Calculated properties

AlCu2Mo (F-43m, no. 216) by MACE-MPA-0 (machine-learned potential) → volume 13.4 Å³/atom
Heusler InPd2Lu by DFT (LDA) → volume 17.5 Å³/atom